Calculated properties

| crystal | case | functional | remark | minimum Zr–O bond length [angstrom] | max. Zr-O bond distance [angstrom] | substrate–adsorbate bond distance d(Zr–O) [angstrom] |
|---|---|---|---|---|---|---|
| bare monoclinic ZrO2(001) | surface Zr atom (bonded to 5 O, and to O of the adsorbate; 0.9 Å below the adsorbate-free surface's top heavy atom) beside reacted MeOH (split into CH3O (on Zr) and H (on O)), coverage 0.93 per nm² | r2SCAN+rVV10 | the surface is metastable, as it has a lower form; other products may be lower | 2.04 | 2.30 | 2.17 |